Formula, Symmetry, Theory, Remark, Heat of formation [eV per atom], experiment
Pt3Ir3GeSi2, P-62m, r2SCAN+SOC, -, -0.22, -
TaSn3Se8, P2/m, r2SCAN+D3(BJ), -, -0.54, -
Ca1 Mg2 Sb2, "P-3m1, trigonal", MACE-MPA-0 (machine-learned potential), -, -0.72, -
BaZnSn, P63/mmc, r²SCAN, -, -0.63, -
Hf2TiFe6Sn3, Immm, HSE, -, 0.17, -
cubic SrF2, "Fm-3m, cubic", LDA, doubtful: it includes the strain energy of another functional's geometry, -4.22, "formation enthalpy = -1216.3 kJ/mol, or -4.202 eV/atom (298 K)"
Ag1 La2 Ni1, "R3m, rhombohedral", PET-OMat-S (machine-learned potential), -, -0.22, -
Ca1 O8 S2 Sr1, "P-3m1, trigonal", PBEsol+D3(BJ), doubtful: it includes the strain energy of another functional's geometry, -2.33, -
Ag3 Bi2 Ce1, "P-3m1, trigonal", GGA-PBEsol, -, -0.18, -
Ag2 Br6 Th1, "P-31m, trigonal", rVV10, -, -1.38, -
Zn2SeTe, P3m1, PET-MAD-S 1.6 (machine-learned potential), -, -0.70, -
Ge1 Ni2 Sb1 Y1, "I4mm, tetragonal", HSE, -, -0.73, -
Hg1 Li2 S3 Si1 Te1, "Cm, monoclinic", MACE-MPA-0 (machine-learned potential), -, -0.72, -
La2 Mg1 O6 Zr1, "R3, rhombohedral", optB86b-vdW, doubtful, -3.57, -
Au1 In3 Pd2, "P4/mmm, tetragonal", SG4, -, -0.40, -
As1 Ga2 In2 P3, "Cmm2, orthorhombic", LDA, -, -0.27, -